W$_2$MoSiC$_4$ (#156); LDA; density of states within about 0.4 eV of the Fermi level: 0.520 states/eV per atom
ScIrAl2, (001) film, about 14 Å thick (on the ordered crystal's own axes), with Tl for the outermost Al; HSE06; calculated band gap: 0.0 eV
Ti4PbSiN2 (P2/m); HISS; calculated band gap: 0.0 eV
D022 VPt3 (I4/mmm), Ni substituting for Pt (site 1 of 2), 1 in 24; PBEsol (remark: doubtful: the cells may be in different spin or electronic states, so their differences needn't come from the stated change); density of states within about 0.4 eV of the Fermi level: 0.963 states/eV per atom; spin polarisation near the Fermi level: 4.07 %; net spin moment of the cell: 1.019 μB; largest spin moment on one atom: 0.605 μB